First-principles data

Cd2GeAs4 (Pnma), Sb substituting for Ge, 1 in 4 by LDA => computed E_gap (HOMO-LUMO) 0.000 eV
K3Cu2O4 (#63), point defect V_K⁰ (6-fold site), 36-atom cell by HSE06 => computed E_gap (HOMO-LUMO) 1.913 eV, net spin magnetization integrated over the cell 3 μB, largest on-site spin moment 0.683 μB
Ga2B5N6As (#8), point defect V_N⁰ (site 5 of 6), 42-atom cell by HSE06 => computed E_gap (HOMO-LUMO) 0.000 eV
In7P2As4Sb (P1) by HSE06 => computed E_gap (HOMO-LUMO) 0.000 eV
BaLa2Te4 (#63), point defect Bi_Te (next to 2 Ba and 2 La), 1 in 16 by AM05 => computed E_gap (HOMO-LUMO) 0.136 eV
CaAuP (P63/mmc), Sb substituting for P, 1 in 8 by r2SCANh => computed E_gap (HOMO-LUMO) 0.000 eV
Ca2HgSn (#225), point defect Cd_Hg, 1 in 8 by rVV10 => computed E_gap (HOMO-LUMO) 0.000 eV
diaboleite (H4Pb2CuO4Cl2), point defect Se_Cl (1-fold site), 1 in 4 by r2SCAN => computed E_gap (HOMO-LUMO) 0.346 eV
Pb4SnS3Se2 (Cm), Cl substituting for Se (next to 6 Pb), 1 in 6 by LDA => computed E_gap (HOMO-LUMO) 0.000 eV
RbNaMg2P2 (P4mm), neutral Rb vacancy, 24-atom cell by DD-RSH-CAM => computed E_gap (HOMO-LUMO) 0.000 eV, net spin magnetization integrated over the cell 1 μB, largest on-site spin moment 0.077 μB
HfTaS2Se2, point defect Sb_Hf in a sheet, 1 in 6 by r2SCAN (remark: doubtful: a missing or small moment may come from starting with too little spin, or none) => computed E_gap (HOMO-LUMO) 0.000 eV
Pb7SnS6Se2 (#2), point defect O_i⁰, 32-atom cell by PBEsol => computed E_gap (HOMO-LUMO) 0.000 eV
Ga5Al2As2Sb5 (P1), Bi substituting for Sb (site 1 of 5), 1 in 10 by PBEsol+D3(BJ) => computed E_gap (HOMO-LUMO) 0.000 eV
BeHg3Te4 (#38), point defect Au_Hg (site 2 of 2), 1 in 12 by rVV10 => computed E_gap (HOMO-LUMO) 0.000 eV
Ga3AlPAs3 (#7) by r2SCAN => computed E_gap (HOMO-LUMO) 0.148 eV
HfPdSi (#62) by HISS+SOC => computed E_gap (HOMO-LUMO) 0.000 eV